DFT results

MnPd5 (Amm2); PET-OMat-S (machine-learned potential); bulk modulus: 137 GPa